Computed values

compound & symmetry & functional & product of resistivity and electron mean free path, averaged over directions [10⁻¹⁶ Ω m²] & ρ0λ within the basal plane [10⁻¹⁶ Ω m²] & VRH Poisson's ratio & isotropic aggregate VP [km/s] & transverse acoustic velocity vT in polycrystalline form [km/s] & ΘD (elastic) [K] \\
\hline
zirconium tungsten silicide ZrWSi & P3m1, #156 & DFT-PBE & 15.43 & 12.74 & 0.388 & 4.615 & 1.976 & 252.4 \\